an extra Ru atom in fluorosilicate glass (SiOF) with 7% F, charge +2, mean over cells' lowest sites | r²SCAN (remark: the glass is a bond-switching model) | electrons lost by Ru according to Bader charge analysis: 1.43 e | net spin magnetization: 4 μ_B
reaction TiCpCl3* → TiCpCl2* + Cl* on Si-terminated TiSi(210) (axes b < c < a) | harmonic transition-state theory on r2SCAN+rVV10//rev-vdW-DF2 (remark: the same calculation in rev-vdW-DF2 missed its lab check on barriers) | log10(kf/s⁻¹) at 200 °C: 11.5 | log10(kf/s⁻¹) at 300 °C: 11.7 | log10(kf/s⁻¹) at 400 °C: 11.8 | lg(k_rev/s⁻¹) at 300 °C, site-normalised, unit coverages: 6.9 | log10 of the reaction probability per incident gas molecule at 300 °C: 0.0